DFT results

## GaAs
r2SCAN0 results
calculated minimum direct band gap: 1.905 eV
measured: band gap 1.43 eV (sphalerite, at Γ)